Compound, Space group, Functional, Remark, Lowest ω_opt(Γ) (< 0 if imaginary) [cm⁻¹]
monoclinic Pd2B, C2/m, SevenNet-0 (machine-learned potential), doubtful: it relaxed to a cell whose proportions differ from the given one's by over 8%, 15.65
cubic W6RhNi, Pm-3, PBEsol, -, 68.01
monoclinic ZrNbAl6, C2/m, SevenNet-l3i5 (machine-learned potential), -, 117.9
NbAg3, P4/nmm, r2SCAN, -, 60.18